## MgPt2Zn2Ga2 in R-3m
HSE12s results
N(E) within ~0.4 eV of EF: 0.217 states/eV per atom